[WC] NaZnCdGaO4 (space group I-4) (remark: doubtful: it relaxed to a cell whose proportions differ from the given one's by over 8%): volume = 13.2 Å³/atom
[GGA-PBEsol] Cr2AlC (space group C2/m): volume = 11.0 Å³/atom
[GGA-PBEsol] trigonal Cs6OS2 (space group P-3m1, no. 164) (remark: without LO-TO splitting): top optical phonon = 242 cm-1
[GGA-PBEsol] cubic Co4IrNb (space group F-43m, no. 216): net moment = 0.91 μB/atom
[HSE] orthorhombic CuNiZr4 (space group Cmmm, no. 65) (remark: without LO-TO splitting): top optical phonon = 223 cm-1
[PET-MAD-S 1.6 (machine-learned potential)] Nb7Ta (space group I4/mmm): energy of formation = 0.00 eV/atom
[GGA-PBEsol] orthorhombic LaInSiSn (space group Pmmm, no. 47): bulk modulus = 69 GPa
[r²SCAN] CsIn4Cl5 (space group I4/m): energy of formation = -1.17 eV/atom
[r²SCAN] tetragonal ZnMgO2 (space group P4/mmm, no. 123): energy of formation = -2.30 eV/atom
[vdW-DF3-opt2] tetragonal AgTi2ZrN (space group P4/mmm, no. 123): density of states within about 0.4 eV of the Fermi level = 0.821 states/eV per atom
[r²SCAN] CdHgTe2 (space group I-42d): bulk modulus = 40 GPa
[GGA-PBEsol] cubic Cu2P (space group Fm-3m, no. 225): volume = 13.2 Å³/atom